Calculated properties

r2SCAN+D3(BJ) run on discandium carbide (space group P-3m1) finished: lattice parameter a = 3.306 Å, unit-cell edge length c = 5.615 Å, D_calc = 3.184 g cm⁻³, average nearest-neighbor distance = 2.271 Å
PET-OMat-S (machine-learned potential) run on Ba2Cu (space group Amm2) finished: formation enthalpy = 0.1 eV atom⁻¹
HSE06 run on CdCl3Cs2I (space group I4mm) finished: calculated band gap = 3.8 eV
ωB97X run on YZrTaO6 (space group P42nm), on the lattice of ScZrTaO6 finished: calculated band gap = 10.5 eV
PBEsol run on Ag2PdY3 (space group P4/mmm) finished: average DOS within approximately ±0.2 eV of the Fermi level = 0.720 states/eV per atom, polycrystalline shear modulus in the Voigt-Reuss-Hill approximation = 30.72 GPa, isotropic Young's modulus in the Voigt–Reuss–Hill (VRH) scheme = 82.03 GPa, C11 = 116.3 GPa, C12 = 69.17 GPa, C13 = 64.95 GPa
r2SCAN+rVV10 run on PdV5 (space group Cmmm) finished: formation enthalpy = -0.1 eV atom⁻¹
r2SCAN run on BVO4 (space group I41/amd) finished: V/N = 8 Å³/atom
HSE06 run on InIr5 (space group P-62m), keeping the Pt5In lattice finished: average DOS within approximately ±0.2 eV of the Fermi level = 0.570 states/eV per atom
MACE-MPA-0 (machine-learned potential) run on AlInSi2O7 (space group C2) finished: bulk modulus = 164 GPa
PBEsol run on WC-type molybdenum monocarbide, biaxially strained by +1% in the (10-10) plane finished: average DOS within approximately ±0.2 eV of the Fermi level = 0.214 states/eV per atom, mean magnitude of the group velocity on the Fermi surface = 5.586 10⁵ m/s, elastic strain energy = 5.041 meV/atom, average in-plane stress (σxx + σyy)/2 (tensile > 0) = 7.835 GPa
PBEsol run on AlInNa2S3Se (space group P1) finished: calculated band gap = 2.4 eV
r2SCAN run on ordered BaTe0.2Se0.8 (space group Immm) finished: harmonic mean of the directional hole effective masses = 0.559 m_0